Simulation summary

orthorhombic tungsten hemicarbide (010), t_film = 9.1 Å by DFT-PBEsol => avg. NN distance rNN 2.072 Å, z_max − z_min of the slab's atomic positions 7.697 Å, minimum interatomic distance 2.024 Å
Sb2STe2 (#12), bismuth at the tellurium position (2-fold site), 25% Bi-doped by r2SCAN+D3(BJ) => cell parameter a 15.95 Å, lattice parameter b 4.193 Å, c 8.837 Å, average bond length at the dopant site (2 nearest neighbors) 2.956 Å, change in cell volume per atom -3.324 %
ordered MoSSe0.5Te0.5 (#156), bromine at the selenium position, 1-in-4 replacement by r2SCAN+D3(BJ) => calculated E_LUMO − E_HOMO 0.000 eV
α-lithium metagallate (11-20) (#166), t_film = 5.8 Å by DFT (LDA) => γ_surf 1.83 J/m^2
AlInB4N3P3 (Cm) by PBE+D4 => calculated electronic band gap 0.00 eV
ordered GaP0.5As0.5 (11-20) (#160), t_film = 9.7 Å by HSE06+D3(BJ)-ATM => conduction band minimum below the vacuum level 4.12 eV
zinc monosulfide (ZnS) (#156) by DFT-PBE => calculated maximum gap around the Fermi energy 2.077 eV, calculated E_LUMO − E_HOMO 2.077 eV; vs measured: ZnS (phase not stated): band gap 3.6 eV (300 K)
ordered Ga0.5Al0.5P0.5As0.5 (#8) by PET-OMAD-S+D3(BJ) (machine-learned potential) => average volume per atom 20.9 A^3/atom
Ag5In3 (#164) by DFT-PBE => density of electronic states g(E) within roughly 0.2 eV on either side of the Fermi level 0.353 states/eV per atom
CrB-type YGe (Cmcm), (001) surface, 11.9 Å film by DFT-PBE => WF 3.22 eV
ZrHfBr4Cl2 (C2/m) by rVV10 (remark: doubtful: it includes the strain energy of another functional's geometry) => formation energy -1.72 eV per atom
In2GaPAs2 (Cm) by DFT-PBEsol => modulus of rigidity (Hill average) 33.00 GPa, E_Hill 84.36 GPa, VRH Poisson's ratio 0.278, empirically predicted hardness HV 4.984 GPa, longitudinal acoustic velocity (polycrystalline average) 4.521 km/s, shear sound speed (polycrystalline) 2.507 km/s
SnPtS2Te2 (P3m1) by DFT (LDA) => calculated electronic band gap 0.00 eV
ordered GaSe0.75S0.25 (#44) by DFT (LDA) => calculated maximum gap around the Fermi energy 0.750 eV, calculated E_LUMO − E_HOMO 0.750 eV
ordered W0.75Mo0.25SeTe (#6), neutral tellurium monovacancy (site 1 of 4), supercell of 24 atoms by r2SCAN+rVV10 => mean outward NN displacement Δr around the defect -0.055 Å, maximum change in position of a host atom 0.131 Å
SrCd2PAs (P4mm), Au substituting for Cd, 1 in 12 by DFT-r2SCAN => substitution energy E_sub 0.58 eV